First-principles data

Compound, Symmetry, Case, Theory, Remark, Result
MgNbVO2F8, Cm, +1.2% uniaxial strain along [100], rVV10, -, E(ε) − E(0) 0.282 meV per atom; uniaxial normal stress (compression negative) 0.503 GPa
AlGaTe3, "Cc, No. 9", -2% biaxial strain in the (100) plane, LDA, -, E(ε) − E(0) 6.530 meV per atom; average of the two in-plane principal stresses (tension taken as positive) -1.782 GPa
Ni8Sn, "I4/mmm, No. 139", +3% biaxial strain in the (001) plane, LDA, doubtful, E(ε) − E(0) 12.92 meV per atom; average of the two in-plane principal stresses (tension taken as positive) 5.829 GPa
MgCdZnO3, "P3m1, No. 156", +0.75% uniaxial strain along [1-100], r2SCAN-L, -, E(ε) − E(0) 0.197 meV per atom; uniaxial normal stress (compression negative) 0.693 GPa
InBN2, P-4m2, +1.5% biaxial strain in the (110) plane, PBEsol, -, E(ε) − E(0) 4.653 meV per atom; average of the two in-plane principal stresses (tension taken as positive) 5.078 GPa
Mg7S2Se3Te2, "R3m, No. 160", -1% biaxial strain in the (0001) plane, MACE-MPA-0 (machine-learned potential), -, E(ε) − E(0) 1.467 meV per atom; average of the two in-plane principal stresses (tension taken as positive) -0.846 GPa
Pb4Se2STe, "Cm, No. 8", -1% uniaxial strain along [001], PET-MAD-S 1.6 (machine-learned potential), -, E(ε) − E(0) 0.381 meV per atom; uniaxial normal stress (compression negative) -0.408 GPa
SrInClBr2, "P21/m, No. 11", +1.2% biaxial strain in the (001) plane, PBEsol, -, E(ε) − E(0) 0.692 meV per atom; average of the two in-plane principal stresses (tension taken as positive) 0.281 GPa
PdP2, C2/c, "-2.4% uniaxial strain along [001], other dimensions held", r2SCAN, -, E(ε) − E(0) 11.50 meV per atom; uniaxial normal stress (compression negative) -9.312 GPa
ZnCdSn2P2As2, "C2, No. 5", +2% uniaxial strain along [001], PBEsol, -, E(ε) − E(0) 1.679 meV per atom; uniaxial normal stress (compression negative) 1.098 GPa
zinc dioxide, "Pa-3, No. 205", -0.5% biaxial strain in the (110) plane, r2SCAN+D4, -, E(ε) − E(0) 0.417 meV per atom; average of the two in-plane principal stresses (tension taken as positive) -1.403 GPa
cubic boron monoarsenide, -, "+3% uniaxial strain along [001], other dimensions held", r2SCAN+D3(BJ)-ATM, -, E(ε) − E(0) 10.91 meV per atom; uniaxial normal stress (compression negative) 8.490 GPa
NiAs-type magnesium selenide, -, "+1.5% biaxial strain in the (0001) plane, other dimensions held", PBEsol, -, E(ε) − E(0) 4.309 meV per atom; average of the two in-plane principal stresses (tension taken as positive) 2.265 GPa
ZnSiN2, R-3m, "+1% uniaxial strain along [11-20], other dimensions held", PBEsol, -, E(ε) − E(0) 1.179 meV per atom; uniaxial normal stress (compression negative) 5.257 GPa
c-boron monophosphide, -, +2% uniaxial strain along [110], r2SCAN+D3(BJ)-ATM, -, E(ε) − E(0) 5.627 meV per atom; uniaxial normal stress (compression negative) 7.668 GPa
scandium dioxide, "C2/m, No. 12", +3% uniaxial strain along [100], r2SCAN, -, E(ε) − E(0) 7.306 meV per atom; uniaxial normal stress (compression negative) 7.504 GPa
B3P2Sb, Imm2, +1.2% uniaxial strain along [100], PBEsol, -, E(ε) − E(0) 1.790 meV per atom; uniaxial normal stress (compression negative) 3.583 GPa
BAl2N3, "Cc, No. 9", +1% biaxial strain in the (100) plane, PBEsol, -, E(ε) − E(0) 3.096 meV per atom; average of the two in-plane principal stresses (tension taken as positive) 5.540 GPa
BaCu2GeSe4, "I222, No. 23", "+1.5% biaxial strain in the (001) plane, other dimensions held", r2SCAN, -, E(ε) − E(0) 3.075 meV per atom; average of the two in-plane principal stresses (tension taken as positive) 1.214 GPa
In5GaP5As, P3m1, -1% biaxial strain in the (11-20) plane, PBEsol, -, E(ε) − E(0) 2.053 meV per atom; average of the two in-plane principal stresses (tension taken as positive) -1.325 GPa
CsKAgSb, "P21/m, No. 11", -2.4% biaxial strain in the (001) plane, vdW-DF-cx, -, E(ε) − E(0) 2.957 meV per atom; average of the two in-plane principal stresses (tension taken as positive) -0.553 GPa
hexagonal close-packed titanium, -, +1% uniaxial strain along [11-20], GFN1-xTB (tight binding), -, E(ε) − E(0) 1.197 meV per atom; uniaxial normal stress (compression negative) 1.621 GPa
PdSiS3, "C2/m, No. 12", -2.25% uniaxial strain along [010], rVV10, -, E(ε) − E(0) 4.447 meV per atom; uniaxial normal stress (compression negative) -2.979 GPa
Cu4Ni2Sn3Sb3, "R32, No. 155", +3% biaxial strain in the (11-20) plane, HISS, doubtful, E(ε) − E(0) 11.33 meV per atom
In2Ga2AsP2Sb, "P2, No. 3", +1% biaxial strain in the (100) plane, LDA, -, E(ε) − E(0) 1.543 meV per atom; average of the two in-plane principal stresses (tension taken as positive) 0.956 GPa
LiIrTe2, "P-3m1, No. 164", +2.25% shear strain between [11-20] and [1-100], PET-OMAD-S (machine-learned potential), -, E(ε) − E(0) 1.402 meV per atom; shearing stress (τ) 0.955 GPa
barium metagermanate, "R-3, No. 148", +1% biaxial strain in the (11-20) plane, r2SCAN, -, E(ε) − E(0) 1.368 meV per atom; average of the two in-plane principal stresses (tension taken as positive) 1.529 GPa
Mg2Hg2ZnS5, "R3m, No. 160", -2.25% biaxial strain in the (11-20) plane, MACE-MPA-0 (machine-learned potential), -, E(ε) − E(0) 6.661 meV per atom; average of the two in-plane principal stresses (tension taken as positive) -1.944 GPa
BaCF, "C2/m, No. 12", +2.4% biaxial strain in the (001) plane, BEEF-vdW, -, E(ε) − E(0) 4.708 meV per atom; average of the two in-plane principal stresses (tension taken as positive) 1.457 GPa
ordered In0.25Ga0.75As, "Pmm2, No. 25", -0.5% biaxial strain in the (010) plane, r2SCAN, -, E(ε) − E(0) 0.549 meV per atom; average of the two in-plane principal stresses (tension taken as positive) -0.736 GPa
MgCd2S3, "P-3m1, No. 164", -0.5% biaxial strain in the (0001) plane, PET-OMAD-S (machine-learned potential), -, E(ε) − E(0) 0.402 meV per atom; average of the two in-plane principal stresses (tension taken as positive) -0.684 GPa
Au3Cu, "Pm-3m, No. 221", +2% biaxial strain in the (110) plane, r2SCAN, -, E(ε) − E(0) 6.015 meV per atom; average of the two in-plane principal stresses (tension taken as positive) 3.386 GPa